Computed values

At the GGA-PBE level, AlGaSb2 (space group P-4m2) (remark: doubtful) shows a CBM effective mass of 0.03 m_e. According to revTPSS, PbOsPAs (space group P3m1) has a mean density of states in a window of roughly ±0.2 eV centred on E_F of 0.613 states/eV per atom and a mean Fermi velocity ⟨v_F⟩ of 4.734 10⁵ m/s.